Computed values

Compound, Space group, Theory, Result
BaPt₂Ge₂, I4/mmm, DFT (r2SCAN), ρ × λ (worst axis) 35.7 ×10⁻¹⁶ Ω m²
ZnV₂O₄, P1, r²SCAN+U, C44 59.1 GPa; C55 58.0 GPa; C66 71.1 GPa; C14 14.7 GPa; C15 1.1 GPa; C16 -0.7 GPa
PaRu₃H, Pm3̄m, DFT (r2SCAN), volume 13.3 Å³/atom
C8H6Mn2O6S3, P21/m, r²SCAN+rVV10, average Bader charge of Mn 1.03 e; average Bader charge of H 0.09 e; average Bader charge of C 0.67 e; average Bader charge of O -1.20 e; average Bader charge of S -0.26 e
C₅H₉Al₃FN₂O₁₂P₃, P1̄, r²SCAN+rVV10, bulk modulus B 40 GPa
Ca₃LaTe₄, Cmmm, r²SCAN+rVV10, C44 18.5 GPa; C55 49.6 GPa; C66 18.6 GPa
KCd₂RhF₈, P2/m, DFT (r2SCAN), m_e* (3° from [101̄]) 0.90 m_e; m_e* (6° from [101]) 2.8 m_e; b-axis electron effective mass 3.8 m_e
La3MgCu2, P4/mmm, DFT (r2SCAN), 5d-projected local density of states at the Fermi level per eV per lanthanum atom 1.24; 4f-projected local density of states at the Fermi level per eV per lanthanum atom 0.12; 3d-projected local density of states at the Fermi level per eV per copper atom 0.14
Cs₄OAt₂, I4/mmm, r²SCAN+rVV10 shifted to the HSE06 gap, theoretical absorption onset relative to the band gap 1.67 eV; direct absorption edge (α = 10 μm⁻¹) 4.94 eV; coefficient of direct absorption for 589 nm light 0.072 per μm; ideal solar cell efficiency for a 0.5 μm thick absorber with direct absorption only 5.8 %
BiCrS2, P2/c, DFT (r2SCAN), per-atom electron population of the occupied S(3p) states 4.7; centroid of the occupied S 3p PDOS (E_F = 0) -3.64 eV
Nd2Ti4O11, C2/c, DFT (r2SCAN), average Bader volume of Nd 16.2 Å3; average Bader volume of Ti 7.0 Å3; average Bader volume of O 13.5 Å3
NbVPd₂, P4/mmm, DFT (r2SCAN), 4d-projected local density of states at the Fermi level per eV per niobium atom 0.94; 3d-projected local density of states at the Fermi level per eV per vanadium atom 1.06; 4d-projected local density of states at the Fermi level per eV per palladium atom 0.33